Computed values

Task: estimate the r2SCAN molecular dynamics result for the recoil ejection of MoN from the surface of N-modified Mo(110) (4.8 N nm⁻² added to the bare surface) (recoil of 10.92 eV along the outward normal given to the entire MoN group with the ligands it shares with neighbours, 10 Mo–Mo, 1 Mo–N and 2 N–Mo bonds to the surface, Mo 0.94 Å beneath the top atom, cell area 0.84 nm², 0 K, one trajectory, leaving fragment counted as the kicked atoms and ligands that stayed on, excluding any that detached).
Answer: normal kinetic energy of the departing fragment at 13.41 fs 8.95 eV, normal kinetic energy of the departing fragment at 26.62 fs 6.55 eV, normal kinetic energy of the departing fragment at 43.37 fs 4.48 eV, normal kinetic energy of the departing fragment at 59.32 fs 4.62 eV, normal kinetic energy of the departing fragment at 78.97 fs 3.54 eV and normal kinetic energy of the departing fragment at 104.23 fs 1.09 eV

Task: estimate the r2SCAN molecular dynamics result for the recoil ejection of ZrF from the surface of initially bare monoclinic ZrO2(-111), then modified (O replaced by 2 F: 6.8 per nm²) (kick along the outward normal to the group ZrF as a whole with ligands that it shared with its neighbours, which has 4 Zr-O, 3 Zr-F and 1 F-Zr bonds to the surface and whose Zr lies 2.95 Å below the highest atom, 1.33 nm² cell at 0 K, one trajectory after a recoil of 14.21 eV, the departing fragment being the kicked atoms with any ligands that hung on them, less any that have broken away) (remark: may be off, as the trajectory didn't conserve energy well).
Answer: normal kinetic energy of the departing fragment at 10.39 fs 12.40 eV, normal kinetic energy of the departing fragment at 22.52 fs 9.33 eV, normal kinetic energy of the departing fragment at 36.25 fs 6.94 eV, normal kinetic energy of the departing fragment at 50.49 fs 5.50 eV, normal kinetic energy of the departing fragment at 67.66 fs 4.54 eV and normal kinetic energy of the departing fragment at 86.18 fs 3.52 eV